DFT results

When a perfect crystal of fcc Cu (pulled normal to (113) at 0 K with the lateral lattice held and no shear, in its smallest cell, which allows no slip, tension positive) is calculated with DFT (r2SCAN), the normal stress (at 18% strain) is 21.4 GPa, the normal stress (at 21% strain) is 22.3 GPa, the normal stress (at 24% strain) is 22.9 GPa, the normal stress (at 27% strain) is 23.0 GPa, the normal stress (at 28.5% strain) is 23.1 GPa and the normal stress (at 29.25% strain) is 23.0 GPa.
When the initial uptake of tricarbonyl(trimethylenemethane)ruthenium after the inhibitor (dimethylamino)trimethylsilane (100 Pa; a layer with a one-molecule gap in each cell wherever it stays) on clean (0001) surface of ruthenium in comparison with amorphous HfO<sub>2</sub> bearing 6.7 OH per square nanometer (precursor pressure at the surface 10 Pa) is calculated with transition-state theory on r2SCAN+rVV10 (no better than guessing on published processes) (remark: this method missed its lab check on sticking probabilities; first steps on ideal surfaces, not a film's selectivity; one patch of a glass that a learned potential made; this approach missed its lab check on selectivity; uptake on HfO2 is rough; uptake on Ru(0001) may be too high), the log10 of the uptake rate on Ru(0001) over that on HfO2 (150 °C) is 18.3 and the log10 of the uptake rate on Ru(0001) over that on HfO2 (250 °C) is 15.7.
We ran r2SCAN+rVV10 on the reaction Ga* + SiCl4(g) → [1 Si in Ga's place, with 1 Cl adsorbed]* + GaCl3(g) at a top Ga atom (originally bonded to 3 O) on bare beta-Ga<sub>2</sub>O<sub>3</sub>(010) (1.37 nm² surface cell) (remark: not checked against measurements; the surface is metastable, as it has a lower form) and found that its reaction energy of the conversion is -3.12 eV.
We ran PBEsol on rescaled r2SCAN geometries on one oxygen atom captured by a single vacancy in Ti (P6<sub>3</sub>/mmc) (O neighboring 5 Ti, incl. vacancy formation, μ_O from H<sub>2</sub>O with H<sub>2</sub> as product) (remark: not checked against measurements; a site further from the vacancy may bind it more) and found that its solution energy (without zero-point energy) is -0.94 eV and its solution energy (with zero-point energy from r2SCAN) is -1.16 eV.
We ran harmonic transition-state theory on r2SCAN+rVV10//rev-vdW-DF2 on the elementary step SiClI<sub>2</sub>* + * → SiClI* + I* on CoSi<sub>2</sub>(111) with Si termination (remark: the same calculation in rev-vdW-DF2 missed its lab check on barriers) and found that its log10 of the forward rate constant in s⁻¹ (200 °C) is 13.0, its log10 of the forward rate constant in s⁻¹ (300 °C) is 13.0, its log10 of the forward rate constant in s⁻¹ (400 °C) is 12.9 and its log10 of the backward rate constant in s⁻¹ (300 °C, per site at unit coverages) is 7.6.
When an atomic S adsorbate on the (111)-oriented surface of Pt (Fm-3m) (vicinal (332) face without reconstruction, 12.8 Å terraces separated by close-packed B ledges (triangular microfacets), one S per 8.3 Å of ledge, occupying an fcc hollow at the centre of the terrace and bonding to 3 terrace Pt) is calculated with DFT-PBEsol, the height above the unrelaxed terrace is 1.56 Å and the shortest S-Pt distance is 2.25 Å.
We ran r2SCAN+rVV10 on NH<sub>3</sub> on fluorinated monoclinic HfO<sub>2</sub>(-111) with 18.3 F/nm² (0.76 intact molecules per nm²) (remark: the surface is metastable, as it has a lower form; a bond of the surface opens) and found that its net Bader charge on the adsorbate is 0.14 e and its vacuum level shift on adsorption is -0.51 eV.
When the reaction SiF* → F* + Si* on Si-terminated IrSi(011) (axes b < a < c) is calculated with rev-vdW-DF2 (remark: not checked against measurements), the reaction energy (each species adsorbed separately) is -0.19 eV.
We ran r2SCAN+rVV10 on a gain peak (mostly the N-H stretch of weakly hydrogen-bonded NH bonded to two Si) in the infrared difference spectrum (after less before, reacting groups only, field normal to the surface, 20 cm-1 line width) of the step N-H* + MoF6 → N-MoF5* + HF on β-Si<sub>3</sub>N<sub>4</sub>(0001) with NH<sub>2</sub> and NH coverages of 6.0 and 6.0 nm⁻² (cell area 1.5 nm²) (remark: not checked against measurements; the product may have lower forms) and found that its infrared intensity gained (per cell, as that of one line of the same height) is 18 km/mol.
When magnesium nickel silicide (Mg<sub>2</sub>Ni<sub>3</sub>Si) (R-3m) is calculated with LAK (remark: not checked against measurements), the ballistic conductance per area (across the (0001) plane) is 0.686 ×10¹⁵ S/m², the ballistic conductance per area (across the (10-10) plane) is 0.347 ×10¹⁵ S/m², the ballistic conductance per area (across the (11-20) plane) is 0.339 ×10¹⁵ S/m², the ballistic conductance per area (across the (10-11) plane) is 0.365 ×10¹⁵ S/m² and the ballistic conductance per area (mean over all planes) is 0.468 ×10¹⁵ S/m².
We ran rev-vdW-DF2 on the Si-terminated TiSi(210) slab with TiBr<sub>4</sub> adsorbed (bulk axes b < c < a) (remark: this method missed its lab check) and found that its adsorption energy (negative if bound) is -2.52 eV and its formation energy (against Ti(s), HBr(g) and H2(g)) is -7.41 eV.
When a Zn atom (bonded to 4 O; 3.40 Å from the defect) at an O vacancy holding one H (charge -1; as H on metal; the missing O was bonded to 2 In, 1 Ga and 1 Zn; nearest metals In at 1.3 Å, In at 2.1 Å, Ga at 2.3 Å, Zn at 2.7 Å and Ga at 3.4 Å) in amorphous InGaZnO4 (cooled at 3 K/ps) is calculated with DFT (r2SCAN) (remark: such values missed their lab check; a learned potential made the glass; metals trap two of the electrons, and in HSE06 such forms are almost never as stable as charge +1), the quadrupole coupling C_Q of ⁶⁷Zn is 21.9 MHz and the field-gradient asymmetry η is 0.65.
We ran HSE06 on r2SCAN geometries on a Zn atom (bonded to 4 O; 3.53 Å from the defect) at interstitial H (charge +1; as a hydroxyl; nearest metals Zn at 2.5 Å, Zn at 2.5 Å, Zn at 2.6 Å, Zn at 2.7 Å and Zn at 2.8 Å) in amorphous In-Zn mixed oxide with a molar In-to-Zn ratio of 1:5 (remark: such values missed their lab check; a learned potential made the glass; includes a lasting rearrangement of the glass) and found that its quadrupole coupling C_Q of ⁶⁷Zn is 29.7 MHz.
When an arsenic substitutional on silicon complexed with an interstitial oxygen atom in 4H-SiC (lowest-energy structure taken separately for each charge) is calculated with DFT (r2SCAN) (remark: not checked against measurements), the lowest principal value of the elastic dipole (positive if it expands the crystal) (charge -1, Fermi level at the valence band top) is 13.9 eV, the middle principal value of the elastic dipole (positive if it expands the crystal) (charge -1, Fermi level at the valence band top) is 15.2 eV and the highest principal value of the elastic dipole (positive if it expands the crystal) (charge -1, Fermi level at the valence band top) is 21.6 eV.
We ran DFT (r2SCAN) on an In atom (with a share of the trapped electrons; neighbours O at 2.12, 2.14, 2.22, 2.31 and 2.52 Å; nearest metal Ga at 2.60 Å; 4.31 Å from the defect) at interstitial H (charge -1; as a hydroxyl; nearest metals Ga at 2.4 Å, In at 2.5 Å, Ga at 2.8 Å, Ga at 2.9 Å and In at 3.0 Å) in amorphous In-Ga-Zn oxide (In:Ga:Zn = 1:2:1) (remark: such values missed their lab check, which had only other elements; a learned potential made the glass; it may ionize in a larger cell; metals trap two of the electrons, and in HSE06 such forms are almost never as stable as charge +1; includes a lasting rearrangement of the glass) and found that its quadrupole coupling C_Q of ¹¹⁵In is 318 MHz and its field-gradient asymmetry η is 0.56.
When niobium selenide (NbSe<sub>3</sub>) (P2<sub>1</sub>/m) (at the r2SCAN equilibrium geometry, lattice constants ordered b < a < c) is calculated with LAK (remark: without dispersion, so weakly bound layers or chains may lie too far apart), the mean Fermi velocity is 4.17 ×10⁵ m/s.
When an ordered monolayer of the thiol C2H6S (R-SH → RS* + ½ H2, R = ethyl) on clean cobalt (0001) surface (coverage 5.44 molecules nm⁻², 2 per surface cell) is calculated with rev-vdW-DF2 (remark: not checked against measurements; uncertain by about 0.2 μB), the change in the ferromagnetic slab's spin moment on coating is -0.5 μB per molecule.
We ran r2SCAN-D4//ωB97X-D3(BJ) on the gas-phase dissociative ionization e⁻ + WF5(SMe) → WF4(SMe)⁺ + F + 2 e⁻ (remark: not checked against measurements) and found that its thermochemical threshold energy at 0 K is 12.66 eV.
We ran transition-state theory on rev-vdW-DF2//r2SCAN+rVV10 on the reaction MoCl5 → MoCl4* + Cl* at a full inhibitor layer of bis(dimethylamino)dimethylsilane (bound by SiMe2(NMe2)2 → SiC6H17N2* + ½ H2; 1.9 per nm²), less one molecule per cell, on pristine Ru(0001) (supercell area 1.57 nm², p<sub>gas</sub> = 10 Pa) (remark: not checked against measurements; with estimated vibrations) and found that its Arrhenius activation energy of the reaction from the adsorbed state (400 °C) is 0.17 eV, its log10 of the rate constant of the reaction from the adsorbed state in s⁻¹ (400 °C) is 11.9, its log10 of the reverse rate constant in s⁻¹ (400 °C) is 10.2 and its log10 of the forward rate per site in s⁻¹, ignoring the reverse reaction (400 °C) is 4.1.
When the etch step (*Ge)2GeF2 + HF(g) → (*Ge)GeF3 + *GeH (HF breaking the Ge-Ge back bond; once the site has reacted with 1 F2) on Si<sub>0.5</sub>Ge<sub>0.5</sub>(100)-(2×1) with one F per dimer atom (1.22 nm² surface cell) is calculated with r2SCAN+rVV10 (remark: not checked against measurements; one random arrangement of the alloy), the adsorption energy before reaction (negative if bound) is -0.56 eV and the reaction energy (from the separated reactants to the product) is -0.11 eV.
When a copper substitutional on aluminum in Mo<sub>3</sub>Al intermetallic (Pm-3n) is calculated with DFT (r2SCAN) (remark: not checked against measurements), the formation energy relative to that of Cu's most stable site (extreme Mo-rich limit, where a native defect costs no energy) is 0.00 eV, the formation energy relative to that of Cu's most stable site (extreme Al-rich limit, where a native defect costs no energy) is 0.43 eV and the formation energy relative to that of Cu's most stable site (chemical potentials midway between their two extremes) is 0.00 eV.
We ran DFT (r2SCAN) on a free-standing (110) slab, 0.73 nm thick, of Au (Fm-3m) (thickness 5 ML, temperature 300 K, current direction [001]) (remark: not checked against measurements) and found that its ballistic conductance per width is 7.12 G₀/nm, its ballistic conductance per cross-sectional area is 0.756 ×10¹⁵ S/m², its ratio to the bulk's ballistic conductance per area is 0.871 and its ratio to the bulk's conductivity (at the same constant relaxation time) is 0.731.
When an N atom (bonded to 2 C and Sn, and to Ru of the surface; one of 2 alike) of intact adsorbed Sn(NMe2)4 on clean (110) surface of RuAl (surface concentration Γ = 1.00 nm⁻²) is calculated with RPBE ΔSCF on r2SCAN+rVV10 geometries (remark: not checked against measurements; partly dissociated, with a bond stretched by over 18%; at best metastable, as a reacted form is lower), the core-level N 1s binding-energy shift (relative to N bonded to 2 C and Sn in gaseous Sn(NMe2)4, after adding the adsorbate-free surface's work function) is -0.90 eV.
We ran PBE0-D3(BJ)//ωB97X-D3(BJ) on the vapor-phase oxidative addition (OA) step Rh(CH<sub>2</sub>CHCH<sub>2</sub>)(CO)<sub>2</sub> + H<sub>2</sub>O → RhH(CH<sub>2</sub>CHCH<sub>2</sub>)(OH)(CO)<sub>2</sub> (remark: the same calculation in ωB97M-V missed its lab check on transition metals' reaction enthalpies; a species has a lower, rearranged form) and found that its reaction enthalpy at 298 K is 107.4 kJ/mol.
We ran r2SCAN+rVV10 on one K atom on free-standing graphene with a four-atom hole (one C and its three neighbours) (where it lands) (remark: this method missed its lab check) and found that its distance from the sheet's mid-plane is 2.00 Å.
We ran ωB97X-D3(BJ) on the first-order saddle point on the gas-phase potential energy surface for Al(CH<sub>3</sub>)<sub>3</sub> + HOSiH<sub>2</sub>OSiH<sub>2</sub>OH → Al(OSiH<sub>2</sub>OSiH<sub>2</sub>OH)(CH<sub>3</sub>)<sub>2</sub> + CH<sub>4</sub> (singlet path; path: proton relay through the neighboring OH; second reactant: a molecular model of a pair of neighbouring silanols; surface modeled: silica) and found that its Al-O distance (forming bond) is 1.89 Å, its Al-O Mayer bond order (forming bond) is 0.58, its H-C distance (forming bond) is 2.44 Å, its H-C Mayer bond order (forming bond) is 0.04, its H-O distance (forming bond) is 3.09 Å and its H-O Mayer bond order (forming bond) is 0.00.
We ran optB88-vdW//rev-vdW-DF2 on the reaction MoCp(CO)2(NO)* + O* → Mo(cyclo[CCHCHCHCH])(CO)2(NO)* + OH* on Mo(111) (remark: this method puts whole depositions too far uphill) and found that its reaction energy (each species adsorbed separately) is 0.96 eV.
We ran DFT (r2SCAN) on iron on a gallium site at an antiphase domain boundary lying on (110) in gallium arsenide (GaAs) (F-43m) (after a lateral shift from the ideal structure, charge state 0) (remark: an electronic state is unsure; a structure wasn't relaxed in its final electronic state) and found that its Bader charge of Fe (on the site nearest the fault plane) is 0.57 e, its distance from Fe to its nearest atom (on the site nearest the fault plane) is 2.407 Å, its Bader charge of Fe (far from the fault) is 0.84 e, its distance from Fe to its nearest atom (far from the fault) is 2.426 Å and its relaxation volume (far from the fault) is -0.9 Å³.
We ran r2SCAN+rVV10 on a freestanding ZrO<sub>2</sub> membrane with (011) faces and 8 cation layers, derived from the polar oIII polymorph (Pca2_1) (polar along c, 1 N_O (positive face) and 1 F_O (negative face) per 38 Å² surface cell) (remark: the same calculation in HSE06 missed its lab check; the k-mesh can miss a band edge) and found that its ionisation energy (from the bulk band edge, polarization's positive face) is 6.43 eV and its ionisation energy (from the bulk band edge, polarization's negative face) is 6.45 eV.
When Li on Be's site in wurtzite BeO (P63mc) (charge -1, no free-carrier scattering, 1e20 defects/cm³) is calculated with r2SCAN + T-matrix and Boltzmann transport (remark: this method missed its lab check on dopants that give free carriers; the defect's scattering is probably a little low), the mean phonon-defect scattering rate (3 THz) is 0.28 ns⁻¹, the mean phonon-defect scattering rate (4 THz) is 0.96 ns⁻¹, the mean phonon-defect scattering rate (6 THz) is 6.3 ns⁻¹, the mean phonon-defect scattering rate (8 THz) is 34 ns⁻¹, the mean phonon-defect scattering rate (12 THz) is 67 ns⁻¹ and the mean phonon-defect scattering rate (16 THz) is 55 ns⁻¹.
We ran PBE0-D3(BJ)/SMD//B3LYP-D4 on the Ga-P bond-breaking step in wet etching of GaP (modeled by the Ga(OH)<sub>2</sub>(H<sub>2</sub>O)-PH<sub>2</sub> cluster) by liquid water (microsolvated by 2 additional waters, hydrolysis in pure water) (remark: this method missed its lab check; in ωB97M-V/SMD it lies below a neighboring minimum, so is no barrier from that side; includes the metal's uptake of water; the metal may hold too few waters) and found that its Gibbs energy of the second transition state relative to the separated reactants (Ga-P breaks, 25 °C) is 14.6 kJ/mol.
When an Al atom (bonded to Cl, and to O of the surface) of intact adsorbed AlCl on hydroxyl-covered (0001) face of alpha-Al<sub>2</sub>O<sub>3</sub> bearing 15.3 bridged OH groups per square nanometre (surface concentration Γ = 0.73 nm⁻²) is calculated with PBEsol ΔSCF on r2SCAN+rVV10 geometries (remark: its lab check passed, but had no case like this; partly dissociated, with a bond stretched by over 18%; its calibration, in a metal, may not carry over), the core-level Al 2p3/2 binding energy (from the vacuum level of the adsorbate-free surface, calibrated to one measured line) is 77.53 eV.